DFT results

PET-OMat-S (machine-learned potential) gives In2Ga2Al2N3AsP2 in P1 a bulk modulus of 90 GPa.
GGA-PBEsol gives Ca6SeTeS4 in C2 a bulk modulus of 55 GPa.
PET-OMat-S (machine-learned potential) predicts that PtCo2CuRuAl5 in Cm has a bulk modulus of 149 GPa.
PET-OMat-S (machine-learned potential) predicts that TiRhPtCu in P-1 has a bulk modulus of 202 GPa.